Simulation summary

## reaction AlH3(N(CH3)3)* → AlH3* + N(CH3)3* on Al-terminated θ-CuAl2(001) precovered with 2.2 acac per nm², 1.83 nm² cell, acac: acetylacetonate
optB88-vdW//rev-vdW-DF2 results
remark: the same calculation in rev-vdW-DF2 missed its lab check on clean surfaces' barriers; the layer has a lower arrangement that the search missed; the surface itself rearranges; the layer rearranges into a higher form than its reference, and a lower one may exist; only an estimate, as no saddle converged; the clean surface's cell may differ in width
ETS(covered) − ETS(clean), both relative to the gas phase: 0.44 eV

## the reaction MoO2Cl2* + Si* → MoO2Cl* + SiCl* on Mo(110) precovered with 10.7 Si per nm², 1.12 nm² cell
rev-vdW-DF2 results
remark: this method missed its lab check on clean surfaces' barriers; the surface itself rearranges; the clean surface's value is doubtful
ETS(covered) − ETS(clean), both relative to the gas phase: 2.69 eV

## reaction Ir(EtCp)(chd)* → Ir(cyclo[C(CHCH3)CHCHCHCH])(chd)* + H* on Ir(111) precovered with 7.4 O per nm², 1.61 nm² cell, chd: 1,3-cyclohexadiene
RPBE//rev-vdW-DF2 results
remark: the barrier may be too high, as the path starts above the reactants' lowest state; it binds differently on the clean surface
ETS(covered) − ETS(clean), both relative to the gas phase: 0.54 eV

## reaction Ru(C2H5)Cp(CO)2* + H* → Ru(C2H5)(CO)2* + CpH* on Ru(0001) precovered with 10.1 H per nm², 1.59 nm² surface supercell
rev-vdW-DF2 results
remark: this method missed its lab check on clean surfaces' barriers; the layer rearranges into a higher form than its reference, and a lower one may exist; the search may have missed a lower arrangement of the layer; a lower path, on which other bonds change too, may exist; only an estimate, as no saddle converged; the clean surface's cell may differ in width; the clean surface's value is doubtful
ETS(covered) − ETS(clean), both relative to the gas phase: 1.52 eV

## the reaction Rh(C2H4)2(Cp)* → Rh(C2H4)2* + (Cp)* on Rh(111) precovered with 12.7 H per nm², 1.57 nm² cell
RPBE//rev-vdW-DF2 results
remark: the clean surface's value is doubtful; DFT didn't follow the whole path; the saddle is mainly another motion than the bond's breaking
ETS(covered) − ETS(clean), both relative to the gas phase: 0.54 eV

## the reaction Ni(CO)4* → Ni(CO)3* + CO* on Al/Ni-terminated NiAl(110) precovered with 22.4 Ni per nm², 0.94 nm² cell
rev-vdW-DF2 results
remark: this method missed its lab check on clean surfaces' barriers; it binds differently on the clean surface
ETS(covered) − ETS(clean), both relative to the gas phase: -2.05 eV

## reaction C6H6* → cyclo[CCHCHCHCHCH]* + H* on Si-terminated C54-TiSi2(111) precovered with 18.4 Si per nm², 1.36 nm² surface supercell
r²SCAN+rVV10//rev-vdW-DF2 results
remark: the same calculation in rev-vdW-DF2 missed its lab check on clean surfaces' barriers; the surface itself rearranges; the layer rearranges into a lower form than its reference; the layer is metastable; only an estimate, as no saddle converged; it binds differently on the clean surface
ETS(covered) − ETS(clean), both relative to the gas phase: -0.71 eV

## reaction SiCl2SiCl3* → SiCl3* + SiCl2* on Si-terminated tetragonal MoSi2(112) precovered with 3.2 CH per nm², 1.24 nm² surface supercell
r²SCAN+rVV10//rev-vdW-DF2 results
remark: the same calculation in rev-vdW-DF2 missed its lab check on clean surfaces' barriers; the barrier may be too high, as the path starts above the reactants' lowest state; the surface itself rearranges; the clean surface's value is doubtful
ETS(covered) − ETS(clean), both relative to the gas phase: 0.05 eV

## CH2CHCH2* → CH2CHCH* + H* on Si-precovered Co/Si-terminated CoSi(100) (13.7 Si/nm²), 1.17 nm² surface supercell
optB88-vdW//rev-vdW-DF2 results
remark: the same calculation in rev-vdW-DF2 missed its lab check on clean surfaces' barriers; the barrier may be far too high, as the path may not begin at the reactant's lowest pose
ETS(covered) − ETS(clean), both relative to the gas phase: 0.49 eV